V2ZnHg3Ga2 in Fmmm was studied in r2SCAN meta-GGA, where its transverse elastic wave velocity in the polycrystal equals 2.094 km s⁻¹ and its ΘD (elastic) equals 272.8 K.
Sr2MgBiP in No. 36 was studied in r2SCAN meta-GGA, where its transverse elastic wave velocity in the polycrystal equals 2.290 km s⁻¹ and its ΘD (elastic) equals 239.9 K.
MoCo5 in P-62m was studied in GGA-PBEsol, where its transverse elastic wave velocity in the polycrystal equals 3.630 km s⁻¹ and its ΘD (elastic) equals 544.5 K.
Within SevenNet-0 (machine-learned potential), LuY2FeCo8 in R3m is found to have a transverse elastic wave velocity in the polycrystal of 1.946 km s⁻¹ and a ΘD (elastic) of 268.1 K.